Computed values

At the RPBE level, the (311) face of Ta₄Nb₃WSi₁₆ (P222, #16) shows a RPBE ΔE_ads(*H) of -0.27 eV, a RPBE ΔE_ads(*N) of -0.70 eV and a RPBE adsorption energy of H relative to that of N of 0.43 eV. According to DFT (r2SCAN), the (10-17) surface of TlV4S8 (R3m) has a surface energy σ of 0.18 J/m2. At the DFT (r2SCAN) level, the (001) face of Ni₂Pd₄Pt₃ (I4mm, #107) shows a surface energy σ of 1.68 J/m2. At the r2SCAN+U level, CuCoO2 (P42/mmc) shows a largest local moment of 2.43 Bohr magnetons, a saturation magnetization of 0.00 T and a ferromagnetic stabilization energy relative to the lowest competing magnetic order of -36 meV per magnetic atom. According to DFT (r2SCAN), the (40-1) face of Pt₃Ga₂Si₄ (C2/m, #12) has a surface energy σ of 1.01 J/m2. According to DFT (r2SCAN), the (011) face of YHf₂GaN (Cmcm, #63) has a surface energy σ of 1.71 J/m2. At the r2SCAN+rVV10 level, Os₃Sb₂S₄ (P2₁/c, #14) shows a volumetric mass density of 9.71 g/cm3, a signed distance to the hull of all other phases (positive above) of 207 meV/atom and a cohesion energy of 5.05 eV/atom. According to DFT (r2SCAN), Ta₄FeRu₂ (I4/mmm, #139) has a bulk elastic modulus of 222 GPa. At the r2SCAN+rVV10 level, TlGaTe₂ (I4/mcm, #140) (elements: metals) shows a lowest antisite pair formation energy of 1.68 eV. At the r2SCAN+rVV10 level, the (110) face of Mg₅InAl₉Te₂₀ (I-4, #82) (remark: may be polar) shows a surface energy σ of 0.60 J/m2. At the r2SCAN+rVV10 level, the (001) surface of Hf3Te2 (P4/mnc) shows a WF of 4.08 eV. At the r2SCAN+rVV10 level, NaGeSi₂As₃ (Pnma, #62) shows a volume per atom of 25.6 A^3/atom.